Computed values

DFT (PBEsol) predicts that a (11-20)-oriented trigonal InZnVF6 surface (#149) (film thickness 10.7 Å) has a largest spin moment on one atom of 1.616 μB. DFT (PBEsol) predicts that rhombohedral RhAgF6 (#148) has a density of states within about 0.4 eV of the Fermi level of 0.660 states/eV per atom, a spin polarisation near the Fermi level of -46.97 % and a largest spin moment on one atom of 0.806 μB.